{"formula": "TiFe", "sg": "Cmmm", "case": "in the MnFe lattice", "xc": "GGA-PBEsol", "calculated bandgap energy [eV]": 0.00, "lab value": "unstrained TiFe (CsCl type, Pm-3m): band gap = 0 eV (a metal, no gap)"}
{"formula": "LaPb₃", "sg": "R3̄m", "xc": "HSE", "calculated bandgap energy [eV]": 0.00, "lab value": "LaPb3 (Cu3Au type, Pm-3m): band gap = 0 eV (a metal, no gap)"}
{"formula": "Zn₂AlGa₃O₈", "sg": "R3̄m", "xc": "SevenNet-0 (machine-learned potential)", "ΔEf [eV per atom]": -2.02}
{"formula": "BaSr₂NiO₄", "sg": "C2/c", "xc": "HSE", "maximum zone-centre vibrational frequency of the computational cell [cm⁻¹]": 625.4, "maximum spin magnetic moment on a single atom [μB]": 1.510, "mixing energy relative to Ba₃NiO₄ and Sr₃NiO₄ in the R3̄c structure [meV per atom]": 18.06}
{"formula": "MgZnIn", "sg": "P-62m", "xc": "DFT-LDA", "ΔEf [eV per atom]": -0.07}
{"formula": "Ta₂W₄Ru", "sg": "R3̄m", "xc": "PET-OMat-S (machine-learned potential)", "bulk modulus B [GPa]": 264}
{"formula": "Rh3Ga", "sg": "Pm-3m", "xc": "GGA-PBEsol", "bulk modulus B [GPa]": 246}
{"formula": "Sr2Ge3Al", "sg": "P-6m2", "xc": "HISS", "remark": "doubtful", "electronic DOS in a window of about ±0.2 eV centered on the Fermi energy [states/eV per atom]": 0.382}
{"formula": "Pd2CuAl3", "sg": "P4/mmm", "xc": "r²SCAN", "electronic DOS in a window of about ±0.2 eV centered on the Fermi energy [states/eV per atom]": 0.256, "direction-averaged Drude plasma frequency [eV]": 6.920, "ab-plane unscreened plasma frequency [eV]": 7.439, "c-axis unscreened plasma energy [eV]": 5.744, "ρ0λ averaged over transport directions [10⁻¹⁶ Ω m²]": 10.54, "in-plane ρ0 × λ (⊥ c) [10⁻¹⁶ Ω m²]": 9.469}
{"formula": "Mg₂PdAuAl", "sg": "C2/c", "xc": "LAK", "remark": "doubtful: it includes the strain energy of another functional's geometry", "ΔEf [eV per atom]": -0.48}
{"formula": "Ga₃AsBi₂", "sg": "I4̄m2", "xc": "r²SCAN", "density [g/cc]": 6.764, "mean NN distance [angstrom]": 2.626, "a [angstrom]": 4.326, "c lattice constant [angstrom]": 18.42, "mean bond length between the Bi site and its 4 nearest neighbours [angstrom]": 2.710}
{"formula": "Ti₃S₂Se₄", "sg": "P3m1", "case": "(0001) in-plane biaxial strain of -1%", "xc": "HSE06+D3(BJ)", "electronic DOS in a window of about ±0.2 eV centered on the Fermi energy [states/eV per atom]": 0.132, "ΔE vs. the undeformed cell [meV per atom]": 2.132, "average in-plane stress (tensile positive) [GPa]": -1.686}
{"formula": "NbV₃Ni₄", "sg": "I4mm", "xc": "GGA-PBEsol", "electronic DOS in a window of about ±0.4 eV centered on the Fermi energy [states/eV per atom]": 0.915, "Voigt–Reuss–Hill shear modulus [GPa]": 54.04, "Young's modulus E in the Hill approximation [GPa]": 149.8, "maximum zone-centre vibrational frequency of the computational cell [cm⁻¹]": 299.8, "mixing energy relative to NbNi and VNi in the P4/nmm structure [meV per atom]": 24.24, "polycrystalline Poisson's ratio ν (Hill average)": 0.386}
{"formula": "K₃YNb₂O₈", "sg": "P3̄m1", "xc": "DFT-LDA", "remark": "doubtful: it includes the strain energy of another functional's geometry", "ΔEf [eV per atom]": -2.92}
{"formula": "AgSn₂", "sg": "I4/mcm", "xc": "r²SCAN", "cell volume per atom [Å³ per atom]": 23.7}
{"formula": "HfZr₂NbN₄", "sg": "Pmm2", "xc": "r²SCAN", "resistivity ρ at 300 K [uOhm cm]": 33.7}